DFT results

polar Pca2_1 Hf0.5Zr0.5O2(001) slab between the (110) faces of two tantalum electrodes shorted together, 8 cation planes thick, ordered alloy, bcc Ta strained to fit the film, abrupt single-domain model, polarization counted from cubic fluorite, at the interface that the polarization points toward
functional: r2SCAN+rVV10
remark: not checked against measurements
out-of-plane separation Δz between the film's outermost cations and the electrode's terminating plane: 2.64 Å
corrugation of the electrode plane nearest the film: 0.64 Å
total Bader charge in the interface-side half of the electrode slab: 0.84 e/nm²
average atoms-in-molecules (AIM) charge q(O) of the film's outermost oxygen: -1.33 e
Δz_max of the film's O beyond its outermost cations: 1.09 Å

a shorted capacitor of polar (Pca21) ZrO2 (111) between Mo(111) electrodes, 6 cation planes thick, bcc Mo strained to fit the film, abrupt single-domain model, polarization counted from cubic fluorite, at the interface that the polarization points away from
functional: r2SCAN+rVV10
remark: not checked against measurements; the electrode is strained by up to 6.8%
out-of-plane separation Δz between the film's outermost cations and the electrode's terminating plane: 2.52 Å
corrugation of the electrode plane nearest the film: 0.14 Å
total Bader charge in the interface-side half of the electrode slab: 2.61 e/nm²
average atoms-in-molecules (AIM) charge q(O) of the film's outermost oxygen: -1.30 e
Δz_max of the film's O beyond its outermost cations: 1.28 Å

tetragonal P4mm BaTiO3(001) ferroelectric capacitor with Pt(001) electrodes under short-circuit boundary conditions, 17 cation planes thick, ending in BaO, at -3% biaxial strain, fcc Pt strained to fit the film, single domain, at the interface that the polarization points away from
functional: r2SCAN+rVV10
remark: not checked against measurements; an interface reacted
out-of-plane separation Δz between the film's outermost cations and the electrode's terminating plane: 2.78 Å
corrugation of the electrode plane nearest the film: 0.43 Å
total Bader charge in the interface-side half of the electrode slab: 0.24 e/nm²
average atoms-in-molecules (AIM) charge q(O) of the film's outermost oxygen: -1.15 e
Δz_max of the film's O beyond its outermost cations: 0.52 Å

a shorted capacitor of wurtzite Al0.67Sc0.33N (0001) between Ti-ended TiN(111) electrodes, 8 cation planes thick, ordered alloy with zigzag chains of the rarer cation, rock-salt TiN strained to fit the film, single domain, with 1/3 N added for each outermost cation at its top interface, polarized away from the top interface, at the interface that the polarization points toward
functional: r2SCAN+rVV10
remark: not checked against measurements; the electrode is strained by up to 5.6%; an interface reacted
out-of-plane separation Δz between the film's outermost cations and the electrode's terminating plane: 2.62 Å
corrugation of the electrode plane nearest the film: 0.20 Å
total Bader charge in the interface-side half of the electrode slab: -0.13 e/nm²
average atoms-in-molecules (AIM) charge q(N) of the film's outermost nitrogen: -2.23 e
Δz_max of the film's N beyond its outermost cations: -0.55 Å

a shorted capacitor of wurtzite Al0.67Sc0.33N (0001) between Al(111) electrodes, 8 cation planes thick, ordered alloy with zigzag chains of the rarer cation, fcc Al strained to fit the film, abrupt single-domain model, with 1/3 N removed for each outermost cation at its top interface, polarized toward the top interface, at the interface that the polarization points toward
functional: r2SCAN+rVV10
remark: not checked against measurements; an electrode reconstructed
out-of-plane separation Δz between the film's outermost cations and the electrode's terminating plane: 2.54 Å
corrugation of the electrode plane nearest the film: 0.28 Å
total Bader charge in the interface-side half of the electrode slab: -2.70 e/nm²
average atoms-in-molecules (AIM) charge q(N) of the film's outermost nitrogen: -2.30 e
Δz_max of the film's N beyond its outermost cations: -0.65 Å

a shorted capacitor of polar (Pca21) Hf0.5Zr0.5O2 (001) between W(110) electrodes, 8 cation planes thick, ordered alloy, bcc W strained to fit the film, abrupt single-domain model, polarization counted from cubic fluorite, with 1/2 O removed for each outermost cation at its top interface, polarized toward the top interface, at the interface that the polarization points away from
functional: r2SCAN+rVV10
remark: not checked against measurements
out-of-plane separation Δz between the film's outermost cations and the electrode's terminating plane: 2.78 Å
corrugation of the electrode plane nearest the film: 0.23 Å
total Bader charge in the interface-side half of the electrode slab: 3.09 e/nm²
average atoms-in-molecules (AIM) charge q(O) of the film's outermost oxygen: -1.26 e
Δz_max of the film's O beyond its outermost cations: 1.47 Å

P4mm PbTiO3(001) ferroelectric capacitor with SrO-terminated SrIrO3(001) top and bottom electrodes in short circuit, 17 cation planes thick, ending in TiO2, cubic perovskite SrIrO3 strained to fit the film, abrupt single-domain model, at the interface that the polarization points away from
functional: r2SCAN+rVV10
remark: not checked against measurements
out-of-plane separation Δz between the film's outermost cations and the electrode's terminating plane: 2.05 Å
corrugation of the electrode plane nearest the film: 0.22 Å
total Bader charge in the interface-side half of the electrode slab: 1.98 e/nm²
average atoms-in-molecules (AIM) charge q(O) of the film's outermost oxygen: -1.29 e
Δz_max of the film's O beyond its outermost cations: 0.22 Å

polar Pca2_1 Hf0.5Zr0.5O2(111) slab between the (0001) faces of two ruthenium electrodes shorted together, 6 cation planes thick, ordered alloy, hcp Ru strained to fit the film, abrupt single-domain model, polarization counted from cubic fluorite, with 1/2 O added for each outermost cation at its top interface, polarized toward the top interface, at the interface that the polarization points toward
functional: r2SCAN+rVV10
remark: not checked against measurements
out-of-plane separation Δz between the film's outermost cations and the electrode's terminating plane: 3.05 Å
corrugation of the electrode plane nearest the film: 0.16 Å
total Bader charge in the interface-side half of the electrode slab: 2.97 e/nm²
average atoms-in-molecules (AIM) charge q(O) of the film's outermost oxygen: -1.22 e
Δz_max of the film's O beyond its outermost cations: 1.52 Å

P4mm PbTiO3(001) ferroelectric capacitor with SrO-terminated SrRuO3(001) top and bottom electrodes in short circuit, 17 cation planes thick, ending in TiO2, cubic perovskite SrRuO3 strained to fit the film, abrupt single-domain model, with Sn in place of all the outermost cations at its top interface, polarized away from the top interface, at the interface that the polarization points away from
functional: r2SCAN+rVV10
remark: not checked against measurements
out-of-plane separation Δz between the film's outermost cations and the electrode's terminating plane: 2.24 Å
corrugation of the electrode plane nearest the film: 0.20 Å
total Bader charge in the interface-side half of the electrode slab: 2.31 e/nm²
average atoms-in-molecules (AIM) charge q(O) of the film's outermost oxygen: -1.35 e
Δz_max of the film's O beyond its outermost cations: 0.38 Å

a shorted capacitor of tetragonal (P4mm) PbZr0.5Ti0.5O3 (001) between Pt(001) electrodes, 17 cation planes thick, ending in (Zr,Ti)O2, ordered alloy, fcc Pt strained to fit the film, abrupt single-domain model, at the interface that the polarization points toward
functional: r2SCAN+rVV10
remark: not checked against measurements
out-of-plane separation Δz between the film's outermost cations and the electrode's terminating plane: 2.17 Å
corrugation of the electrode plane nearest the film: 0.00 Å
total Bader charge in the interface-side half of the electrode slab: -2.54 e/nm²
average atoms-in-molecules (AIM) charge q(O) of the film's outermost oxygen: -1.22 e
Δz_max of the film's O beyond its outermost cations: -0.44 Å

shorted MIM capacitor with a wurtzite Al0.67Sc0.33N(0001) dielectric and Pt(111) electrodes, 8 cation planes thick, ordered alloy with zigzag chains of the rarer cation, fcc Pt strained to fit the film, abrupt single-domain model, with 1/3 N removed for each outermost cation at its top interface, polarized toward the top interface, at the interface that the polarization points away from
functional: r2SCAN+rVV10
remark: not checked against measurements
out-of-plane separation Δz between the film's outermost cations and the electrode's terminating plane: 2.55 Å
corrugation of the electrode plane nearest the film: 0.41 Å
total Bader charge in the interface-side half of the electrode slab: 0.39 e/nm²
average atoms-in-molecules (AIM) charge q(N) of the film's outermost nitrogen: -1.84 e
Δz_max of the film's N beyond its outermost cations: 0.47 Å

a shorted capacitor of tetragonal (P4mm) PbTiO3 (001) between Ni-ended NiAl(001) electrodes, 17 cation planes thick, ending in TiO2, CsCl-type NiAl strained to fit the film, abrupt single-domain model, at the interface that the polarization points away from
functional: r2SCAN+rVV10
remark: not checked against measurements
out-of-plane separation Δz between the film's outermost cations and the electrode's terminating plane: 2.17 Å
corrugation of the electrode plane nearest the film: 0.00 Å
total Bader charge in the interface-side half of the electrode slab: 2.44 e/nm²
average atoms-in-molecules (AIM) charge q(O) of the film's outermost oxygen: -1.19 e
Δz_max of the film's O beyond its outermost cations: 0.28 Å

polar Pca2_1 Hf0.5Zr0.5O2(001) slab between the (110) faces of two molybdenum electrodes shorted together, 8 cation planes thick, ordered alloy, at +1% biaxial strain, bcc Mo strained to fit the film, abrupt single-domain model, polarization counted from cubic fluorite, at the interface that the polarization points toward
functional: r2SCAN+rVV10
remark: not checked against measurements; the film reconstructed here
out-of-plane separation Δz between the film's outermost cations and the electrode's terminating plane: 2.55 Å
corrugation of the electrode plane nearest the film: 0.40 Å
total Bader charge in the interface-side half of the electrode slab: 0.64 e/nm²
average atoms-in-molecules (AIM) charge q(O) of the film's outermost oxygen: -1.29 e
Δz_max of the film's O beyond its outermost cations: 0.94 Å

Pca2_1 ZrO2(111) ferroelectric capacitor with Cu(111) electrodes under short-circuit boundary conditions, 6 cation planes thick, fcc Cu strained to fit the film, abrupt single-domain model, polarization counted from cubic fluorite, at the interface that the polarization points away from
functional: r2SCAN+rVV10
remark: not checked against measurements; the electrode is strained by up to 5.3%
out-of-plane separation Δz between the film's outermost cations and the electrode's terminating plane: 2.97 Å
corrugation of the electrode plane nearest the film: 0.40 Å
total Bader charge in the interface-side half of the electrode slab: 1.17 e/nm²
average atoms-in-molecules (AIM) charge q(O) of the film's outermost oxygen: -1.29 e
Δz_max of the film's O beyond its outermost cations: 1.22 Å

polar Pca2_1 Hf0.5Zr0.5O2(001) slab between the (111) faces of two rhodium electrodes shorted together, 8 cation planes thick, ordered alloy, fcc Rh strained to fit the film, abrupt single-domain model, polarization counted from cubic fluorite, at the interface that the polarization points away from
functional: r2SCAN+rVV10
remark: not checked against measurements; the electrode is strained by up to 5.4%
out-of-plane separation Δz between the film's outermost cations and the electrode's terminating plane: 3.00 Å
corrugation of the electrode plane nearest the film: 0.21 Å
total Bader charge in the interface-side half of the electrode slab: 1.60 e/nm²
average atoms-in-molecules (AIM) charge q(O) of the film's outermost oxygen: -1.16 e
Δz_max of the film's O beyond its outermost cations: 1.34 Å

shorted MIM capacitor with a wurtzite AlN(0001) dielectric and Pt(111) electrodes, 6 cation planes thick, fcc Pt strained to fit the film, abrupt single-domain model, at the interface that the polarization points away from
functional: r2SCAN+rVV10
remark: not checked against measurements; an electrode reconstructed
out-of-plane separation Δz between the film's outermost cations and the electrode's terminating plane: 2.64 Å
corrugation of the electrode plane nearest the film: 0.34 Å
total Bader charge in the interface-side half of the electrode slab: 1.27 e/nm²
average atoms-in-molecules (AIM) charge q(N) of the film's outermost nitrogen: -1.94 e
Δz_max of the film's N beyond its outermost cations: 0.53 Å

P42/nmc-phase HfO2(100) slab between two Ti-terminated TiN(111) contacts held at the same potential, 8 cation planes thick, clamped to the polar phase's lattice, pseudocubic indices, fourfold axis in the plane along the polar phase's long axis, rock-salt TiN strained to fit the film, abrupt single-domain model, at the wider of its two interfaces
functional: r2SCAN+rVV10
remark: not checked against measurements
out-of-plane separation Δz between the film's outermost cations and the electrode's terminating plane: 2.64 Å
corrugation of the electrode plane nearest the film: 0.25 Å
total Bader charge in the interface-side half of the electrode slab: 6.05 e/nm²
average atoms-in-molecules (AIM) charge q(O) of the film's outermost oxygen: -1.41 e
Δz_max of the film's O beyond its outermost cations: 1.50 Å

a shorted capacitor of tetragonal (P4mm) BaTiO3 (001) between Cr(001) electrodes, 16 cation planes thick, ending in TiO2 below and BaO above, bcc Cr strained to fit the film, single domain, polarized away from the top interface, reached by spontaneous reversal from the opposite polarity, at the interface that the polarization points toward
functional: r2SCAN+rVV10
remark: not checked against measurements
out-of-plane separation Δz between the film's outermost cations and the electrode's terminating plane: 1.80 Å
corrugation of the electrode plane nearest the film: 0.00 Å
total Bader charge in the interface-side half of the electrode slab: 2.90 e/nm²
average atoms-in-molecules (AIM) charge q(O) of the film's outermost oxygen: -1.27 e
Δz_max of the film's O beyond its outermost cations: -0.08 Å

a shorted capacitor of polar (Pca21) Hf0.5Zr0.5O2 (001) between O-ended IrO2(100) electrodes, 8 cation planes thick, ordered alloy, rutile IrO2 strained to fit the film, abrupt single-domain model, polarization counted from cubic fluorite, at the interface that the polarization points away from
functional: r2SCAN+rVV10
remark: not checked against measurements; the film became distorted at an interface; the film reconstructed here
out-of-plane separation Δz between the film's outermost cations and the electrode's terminating plane: 1.72 Å
corrugation of the electrode plane nearest the film: 0.39 Å
total Bader charge in the interface-side half of the electrode slab: -0.76 e/nm²
average atoms-in-molecules (AIM) charge q(O) of the film's outermost oxygen: -1.09 e
Δz_max of the film's O beyond its outermost cations: 1.49 Å

polar Pca2_1 HfO2(001) slab between the (110) faces of two molybdenum electrodes shorted together, 8 cation planes thick, bcc Mo strained to fit the film, abrupt single-domain model, polarization counted from cubic fluorite, at the interface that the polarization points toward
functional: r2SCAN+rVV10
remark: not checked against measurements
out-of-plane separation Δz between the film's outermost cations and the electrode's terminating plane: 2.58 Å
corrugation of the electrode plane nearest the film: 0.38 Å
total Bader charge in the interface-side half of the electrode slab: -0.24 e/nm²
average atoms-in-molecules (AIM) charge q(O) of the film's outermost oxygen: -1.26 e
Δz_max of the film's O beyond its outermost cations: 0.85 Å

shorted metal-ferroelectric-metal structure of Pca2_1 ZrO2(001) with N-terminated TaN(111) as top and bottom electrodes, 8 cation planes thick, rock-salt TaN strained to fit the film, abrupt single-domain model, polarization counted from cubic fluorite, polarity named as it started, at the interface that the polarization points away from
functional: r2SCAN+rVV10
remark: not checked against measurements; the film didn't stay uniform, so its phase and any polarization are only the starting ones; an electrode reconstructed; the film reconstructed here
out-of-plane separation Δz between the film's outermost cations and the electrode's terminating plane: 3.85 Å
corrugation of the electrode plane nearest the film: 0.25 Å
total Bader charge in the interface-side half of the electrode slab: 3.06 e/nm²
average atoms-in-molecules (AIM) charge q(O) of the film's outermost oxygen: -1.26 e
Δz_max of the film's O beyond its outermost cations: 1.62 Å

a shorted capacitor of wurtzite Al0.67Sc0.33N (0001) between B-ended TiB2(0001) electrodes, 8 cation planes thick, ordered alloy with zigzag chains of the rarer cation, AlB2-type TiB2 strained to fit the film, abrupt single-domain model, at the interface that the polarization points toward
functional: r2SCAN+rVV10
remark: not checked against measurements; the electrode is strained by up to 6.8%; an electrode reconstructed
out-of-plane separation Δz between the film's outermost cations and the electrode's terminating plane: 2.22 Å
corrugation of the electrode plane nearest the film: 0.02 Å
total Bader charge in the interface-side half of the electrode slab: -5.53 e/nm²
average atoms-in-molecules (AIM) charge q(N) of the film's outermost nitrogen: -2.19 e
Δz_max of the film's N beyond its outermost cations: -0.58 Å

P4mm BaTiO3(001) ferroelectric capacitor with SrO-terminated SrRuO3(001) top and bottom electrodes in short circuit, 17 cation planes thick, ending in TiO2, cubic perovskite SrRuO3 strained to fit the film, abrupt single-domain model, with Zr in place of all the outermost cations at its top interface, polarized toward the top interface, at the interface that the polarization points away from
functional: r2SCAN+rVV10
remark: not checked against measurements
out-of-plane separation Δz between the film's outermost cations and the electrode's terminating plane: 1.96 Å
corrugation of the electrode plane nearest the film: 0.09 Å
total Bader charge in the interface-side half of the electrode slab: 1.68 e/nm²
average atoms-in-molecules (AIM) charge q(O) of the film's outermost oxygen: -1.31 e
Δz_max of the film's O beyond its outermost cations: 0.12 Å

shorted MIM capacitor with a wurtzite AlN(0001) dielectric and Rh(110) electrodes, 8 cation planes thick, fcc Rh strained to fit the film, abrupt single-domain model, at the interface that the polarization points toward
functional: r2SCAN+rVV10
remark: not checked against measurements
out-of-plane separation Δz between the film's outermost cations and the electrode's terminating plane: 1.90 Å
corrugation of the electrode plane nearest the film: 0.17 Å
total Bader charge in the interface-side half of the electrode slab: -6.23 e/nm²
average atoms-in-molecules (AIM) charge q(N) of the film's outermost nitrogen: -2.32 e
Δz_max of the film's N beyond its outermost cations: -0.54 Å